First-principles data

We ran r2SCAN meta-GGA on KNaSrCaBr6 in R3 and found that its volume per atom is 34.9 A^3/atom.